Calculated properties

crystal  symmetry  method  shear modulus [GPa]  Young's modulus [GPa]
In3VO6  Ia-3, #206  DFT (r2SCAN)  70  185
Sr8YMn15Sb16  Cm, #8  r2SCAN+rVV10  26  66
TaB  Cmcm, #63  DFT (r2SCAN)  228  547
Y3O4Cl  Cmcm, #63  DFT (r2SCAN)  32  87
LaNbSi  P4/nmm, #129  DFT (r2SCAN)  36  93
Ca2Zn5Ge3  Ibam, #72  r2SCAN+rVV10  46  114
PrIr3B2  P6/mmm  DFT (PBEsol)  91  244
MnSeO3  Pnma, #62  r2SCAN+rVV10  45  116
BaHgS2  Pmc21  r2SCAN+rVV10  20  51
TmCu4Ag  F-43m, #216  DFT (r2SCAN)  47  125
PtZr8Ge7O32  C2  DFT (r2SCAN)  92  242
CuZnGaSe3  C222, #21  DFT (r2SCAN)  31  82
Zr6C5  C2/m  DFT (r2SCAN)  147  352
Hf3Se4  P6_3/m, #176  DFT (r2SCAN)  39  99
Ag3BiO3  I4_1, #80  DFT (r2SCAN)  18  50
CrTe8Se7O32  P1  DFT (r2SCAN)  21  51
BaMg4Si3  P4/mmm, #123  DFT (r2SCAN)  48  112
Cu3MgV4O14  P1, #1  r2SCAN+U  31  82
HfNb3N6  P2_1/m, #11  DFT (r2SCAN)  129  335
GeNbTe6  Pm, #6  r2SCAN+rVV10  16  41
pyrochlore Y2Ti2O7  Fd-3m  DFT (r2SCAN)  111  281
CaCu2Zn9  I4_1/amd, #141  DFT (r2SCAN)  46  119
Sr3Al2As4  C2/c  r2SCAN+rVV10  31  77
Nb2C  P-3m1  r2SCAN+D4  96  252